Simulation summary

Formula & Case & Method & Remark & Electron-impact ionization rate coefficient (Maxwellian electrons, kT = 2 eV) [m³/s] & Electron-impact ionization rate coefficient (Maxwellian electrons, kT = 3 eV) [m³/s] & Electron-impact ionization rate coefficient (Maxwellian electrons, kT = 5 eV) [m³/s] & Electron-impact ionization rate coefficient (Maxwellian electrons, kT = 10 eV) [m³/s] \\
\hline
gaseous CH2FCH=CH2 & name: 3-fluoropropene & binary-encounter-Bethe (BEB) theory on G0W0 levels//ωB97X-D3(BJ) & not checked against measurements & 1.3e-16 & 1.2e-15 & 8.7e-15 & 5.1e-14 \\
gaseous CrBr2 & name: chromium dibromide & binary-encounter-Bethe (BEB) theory on G0W0 levels//ωB97X-D3(BJ) & not checked against measurements & 4e-16 & 3.3e-15 & 2.1e-14 & 9.7e-14 \\
gaseous CoCl2(OMe2) & name: dichloro(dimethyl ether)cobalt & binary-encounter-Bethe (BEB) theory on G0W0 levels//ωB97X-D3(BJ) & not checked against measurements & 3.3e-16 & 3e-15 & 2e-14 & 1.1e-13 \\
gaseous W(C6H6)2 & name: bis(benzene)tungsten & binary-encounter-Bethe (BEB) theory on Hartree-Fock orbitals with an ωB97M-V threshold & not checked against measurements & 6.9e-15 & 2.6e-14 & 9.3e-14 & 3.2e-13 \\
gaseous FCO & name: fluoroformyl radical & binary-encounter-Bethe (BEB) theory on G0W0 levels//ωB97X-D3(BJ) & not checked against measurements & 2.2e-17 & 2.6e-16 & 2.5e-15 & 1.8e-14 \\
gaseous TiCp(OH)2 & name: (cyclopentadienyl)dihydroxotitanium & binary-encounter-Bethe (BEB) theory on G0W0 levels//ωB97X-D3(BJ) & not checked against measurements & 7.4e-16 & 5e-15 & 2.9e-14 & 1.4e-13 \\
gaseous NbO2(OH) & name: hydroxodioxoniobium & binary-encounter-Bethe (BEB) theory on G0W0 levels//ωB97X-D3(BJ) & not checked against measurements & 1.7e-16 & 1.6e-15 & 1.2e-14 & 6.3e-14 \\
gaseous SnH2Et & name: ethyldihydridotin & binary-encounter-Bethe (BEB) theory on G0W0 levels//ωB97X-D3(BJ) & not checked against measurements & 5.8e-16 & 3.8e-15 & 2.1e-14 & 9.5e-14 \\